Computed values

According to harmonic transition-state theory on optB88-vdW//rev-vdW-DF2, the reaction SiH2I2* → SiH2I* + I* on Si-terminated Mo3Si(110) precovered with 3.0 CO per nm² (1.35 nm² cell) (remark: the same calculation in rev-vdW-DF2 missed its lab check on clean surfaces' barriers; an adsorbed state may be short-lived) has a log₁₀(k_−1/s⁻¹), reverse step, per site with θ = 1 for each reacting adsorbate, T = 300 °C of 6.6.
According to rev-vdW-DF2, solid Al(C9H16NO2)3 (C9H16NO2 has SMILES CCOCCN=C(C)C=C(C)[O-]) (molecular crystal, space group P21/c, 4 formula units per primitive cell, hypothetical packing copied from the Ga analogue) has a mass density of 1.216 g/cc and a lattice parameter along the unique axis of 8.527 Å.
According to r2SCAN ΔSCF on r2SCAN+rVV10 geometries, a C atom (bonded to 3 H and S) of intact adsorbed MeSH on clean (111) surface of rhodium (coverage 1.01 per nm²) (remark: its lab check passed, but had no case like this; at best metastable, as a reacted form is lower) has a C 1s binding energy (referenced to the Fermi level, calibrated to one measured line) of 284.99 eV.
At the DFT-r2SCAN level, a H_{i}-N_{O} pair in α-quartz germanium dioxide (space group P3121) (charge 0, C1 symmetry, local vibrational mode: the highest of 3, mainly a stretch of N-H) shows a harmonic vibrational frequency of 3417 cm-1, a harmonic vibrational frequency of the deuterated defect (H → D) of 2496 cm-1 and a harmonic LVM frequency (defect nitrogen as ¹⁵N instead of ¹⁴N) of 3410 cm-1.
At the r2SCAN+rVV10//rev-vdW-DF2 level, the surface reaction Ta(CH3)3Cl2* → Ta(CH2)(CH3)2Cl2* + H* on aluminum-terminated Al3Ta(110) precovered with 5.0 C2H5/nm² (1.4 nm² cell) (remark: the same calculation in rev-vdW-DF2 missed its lab check on clean surfaces' barriers; the layer rearranges into a higher form than its reference, and a lower one may exist; a lower path may have been missed) shows an activation energy from the adsorbed reactant of 1.99 eV and a TS energy vs. gas-phase reactant of 1.52 eV.
According to binary-encounter-Bethe (BEB) theory on G0W0 levels//ωB97X-D3(BJ), gaseous SnCl3(hfac) (name: trichloro(hexafluoroacetylacetonato)tin) (remark: this method missed its lab check) has a peak total electron-impact ionisation cross-section of 29.8 Å².
At the LAK with a full core hole on r2SCAN geometries level, an O atom (neighbours In at 2.23 Å (which has 5 O), In at 2.24 Å (6 O), In at 2.28 Å (6 O), In at 2.33 Å (5 O)) in amorphous In-Ga-Zn-O (In:Ga:Zn = 3:2:1) (defect-free, quenched sample 1, 1 eV broadening, energy scale calibrated to ZnO's measured peak) (remark: not checked against measurements; a learned potential made the glass) shows an O K-edge absorption intensity at the top of peak 1 of 3 (as a cross section) of 0.94 Mb, a σ_abs at O K-edge peak 2 of 3 of 0.94 Mb and an O K-edge absorption cross section at the 3rd of 3 peaks of 0.35 Mb.
According to DFT-HSE06, Nb on Zr's site next to a vacancy of O in monoclinic ZrO2 (space group P21/c) (charge -1, spin 1, on the O site with 4 Zr at a mean 2.21 Å, about C1 symmetry, nucleus: Nb with 6 O at 2.12 to 2.27 Å, part of the defect and with the most spin) (remark: transition-metal guests' couplings missed their lab check; much of the isotropic part may be the PAW potential's error; the PAW potential put a test molecule's isotropic part far off; the orbital term is left out, and may be large) has a smallest-magnitude principal value of the ⁹³Nb hyperfine tensor of -131 MHz, a principal component of A(⁹³Nb) with the second-largest absolute value of -184 MHz, a largest-magnitude ⁹³Nb A-tensor eigenvalue of -223 MHz and a core contribution to the ⁹³Nb Fermi contact term of -39.3 MHz.
According to r2SCAN + T-matrix and Boltzmann transport, As_{Se} in zinc-blende ZnSe (charge -1, no free-carrier scattering, 1e20 defects/cm³) (remark: this method missed its lab check on dopants that give free carriers; the defect's scattering is probably a little low; the change in the bonds probably reaches beyond the atoms calculated) has a phonon thermal conductivity at 200 K of 26.9 W/m-K, a phonon thermal conductivity at 400 K of 12.4 W/m-K and a phonon thermal conductivity at 600 K of 7.68 W/m-K.
At the rev-vdW-DF2 level, the reaction cyclo[C(CCH2)CCHCHCH]* → cyclo[CCCHCHCH]* + CH2C* on Co/Si-terminated CoSi2(110) (remark: the barrier may be too low, as DFT didn't follow the whole path) shows a length of the breaking C-C bond at the TS of 2.36 Å, a magnitude of the TS imaginary frequency with the slab atoms held fixed of 143 cm-1, a net QTAIM charge on the adsorbate in the transition state of -2.48 e and a ZPE correction to Ea,fwd of -0.09 eV.
According to DFT-r2SCAN, Mn_{Mg} in sellaite (magnesium fluoride) has a net atomic charge of Mn from Bader analysis, defect charge state +2 of 2.28 e, a net atomic charge of Mn from Bader analysis, defect charge state +1 of 2.06 e and a net atomic charge of Mn from Bader analysis, defect charge state 0 of 1.64 e.
At the rev-vdW-DF2 level, an ordered monolayer of the thiol C11H24S (R-SH → RS* + ½ H2, R = undecyl) on (111) face of bare iridium (5.24 molecules per nm², 1 per cell) (remark: this kind of calculation missed its lab check; such changes were mostly too negative) shows a WF shift vs. uncoated substrate of -2.38 eV.
At the DFT-r2SCAN level, Zn at the W(001)/TiN(001) coincidence interface (substituting on the most open W site, one solute atom per 0.80 nm², matched at 8:9 surface cells, rotated by 45°, TiN strained by -0.2% and -0.2%) (remark: not checked against measurements; an idealized interface, with no sites tried inside the TiN) shows a segregation energy ΔE_seg from a bulk W substitutional site (negative if bound) of -0.13 eV.
According to DFT-PBEsol, Ba-substituted m-phase HfO2 (P21/c) with a Ba cation fraction of 6.25% and a compensating O-vacancy fraction of 3.12% (clamped to the polar phase's (001) plane at 0% biaxial strain, in its own lowest orientation, one quasi-random Hf30Ba2O62 cell) (remark: not checked against measurements) has an energy relative to the polar o-phase (Pca2_1) film of 9.9 meV per formula unit.
At the RPBE//rev-vdW-DF2 level, SiCl3CH3 adsorbed on the (110) facet of tetragonal-phase MoSi2 terminated by molybdenum and silicon (remark: the same calculation in rev-vdW-DF2 missed its lab check) shows a surface binding energy of the adsorbate, Eb (negative if bound) of -0.23 eV and a formation energy relative to CH4(g), SiH4(g), HCl(g) and H2(g) of -2.19 eV.
According to G0W0@ωB97X-D3(BJ)//ωB97X-D3(BJ), gaseous Al(iBu)3 (name: triisobutylaluminium (TIBA)) (remark: not checked against measurements) has a BE of occupied level 2 (levels counted from the highest, degeneracies grouped) of 11.5 eV, a BE of occupied level 3 (levels counted from the highest, degeneracies grouped) of 11.6 eV, a BE of occupied level 4 (levels counted from the highest, degeneracies grouped) of 12.3 eV, a BE of occupied level 5 (levels counted from the highest, degeneracies grouped) of 12.6 eV, a BE of occupied level 6 (levels counted from the highest, degeneracies grouped) of 13.2 eV and a BE of occupied level 7 (levels counted from the highest, degeneracies grouped) of 13.6 eV.
According to rev-vdW-DF2, O at a subsurface interstitial site of the Al/Co-terminated CoAl(110) surface (the most weakly bound atom of an adsorbed layer of 4.4 O atoms/nm² (3 per cell), with the others left on the surface, most stable site 2.15 to 4.3 Å deep) (remark: magnetic, but relaxed without spin) has a frozen-host frequency of the lowest-lying of the three vibrational modes of the oxygen atom of 342 cm-1, a second lowest of the three O normal-mode frequencies in a rigid host of 392 cm-1 and an O vibrational frequency (highest of three modes, frozen lattice) of 625 cm-1.
At the r2SCAN on HSE06 geometries level, a La_{Zr}-C_{O} pair in HZO (HfZrO4) (space group Pc) (polar orthorhombic phase, Hf and Zr in alternate (001) planes, charge 0, spin 1/2, on the O site with 1 Hf and 2 Zr at a mean 2.11 Å, about C1 symmetry, nucleus: Zr with 7 O at 2.00 to 2.45 Å and 1 C at 2.18 Å, 2.18 Å from the atom with the most spin) shows a ⁹¹Zr quadrupole coupling constant CQ of 73.3 MHz and an integrated spin magnetization in the atom's Voronoi volume of 0.011 electrons.
At the transition-state theory with Eckart tunneling on ωB97M-V//ωB97X-D3(BJ) level, the gas-phase oxygen transfer Rh(hfac)(CO) + N2O → RhO(hfac)(CO) + N2 (hfac: hexafluoroacetylacetonate) (remark: this method missed its lab check on rates; needs a change of spin, so may be far slower; a far lower saddle may exist) shows a log10(k∞/k_coll) at 100 °C on the singlet surface of -11.8, a log10(k∞/k_coll) at 200 °C on the singlet surface of -10.1, a log10(k∞/k_coll) at 300 °C on the singlet surface of -9.1 and a log10(k∞/k_coll) at 400 °C on the singlet surface of -8.3.
According to r2SCAN with semicore states, a Zn atom (bonded to 4 O at 1.94 to 2.05 Å) in amorphous In-Ga-Zn oxide (In:Ga:Zn = 5:1:6) (defect-free, quenched sample 7) (remark: such values missed their lab check; a learned potential made the glass) has a zinc-67 quadrupolar coupling C_Q of 30.6 MHz.
According to HISS, interstitial H near the interface of Al2SiO5 on GaN(0001) (5.1 Å into the GaN from interface 2, the N face, (000-1), of GaN against Al2SiO5, bonded to 1 N at charge +1, bonded to 3 Ga at charge -1, Fermi level at the VBM of GaN, against H2 molecules) (remark: one site in one model; not checked against measurements) has an E^f (q = +1) of -1.99 eV, an E^f (q = 0) of 3.14 eV and an E^f (q = -1) of 5.51 eV.
At the BEEF-vdW + harmonic transition-state theory on rescaled rev-vdW-DF2 geometries and vibrations level, diffusion of N toward the bulk at the stepped Mo(321) surface (the most weakly bound atom of an adsorbed layer of 5.4 N atoms/nm² (3 per cell), with the others left on the surface, from its most stable site up to 2.15 Å deep to that 2.15 to 4.3 Å deep) (remark: not checked against measurements) shows a rate constant at 200 °C expressed as log₁₀(k/s⁻¹) of -3.6, a rate constant at 300 °C expressed as log₁₀(k/s⁻¹) of -0.7 and a rate constant at 400 °C expressed as log₁₀(k/s⁻¹) of 1.3.
At the ωB97M-V//r2SCAN+rVV10 level, octafluorocyclobutane adsorbed on Ge(100)-(2×1), with one OH and one H on each dimer, and every OH on the same side of the row (coverage 0.78 per nm², intact) (remark: not checked against measurements) shows an adsorption energy, negative when adsorption is favourable of -0.44 eV.
At the HSE06 (relaxed in HSE06) + transition-state theory with r2SCAN prefactors level, one H substituting for O in amorphous In-Ga-Sn oxide (In:Ga:Sn = 1:1:1) (mean over sites) (remark: a learned potential made the glass; not checked against measurements; in r2SCAN it would probably ionise first at some sites) shows a log10(rate/s⁻¹) at T = 100 °C, hydroxyl formation from H bound to metal, lowest-barrier hop, defect charge +1 of -2.4, a log10(rate/s⁻¹) at T = 250 °C, hydroxyl formation from H bound to metal, lowest-barrier hop, defect charge +1 of 1.9 and a log10(rate/s⁻¹) at T = 400 °C, hydroxyl formation from H bound to metal, lowest-barrier hop, defect charge +1 of 4.4.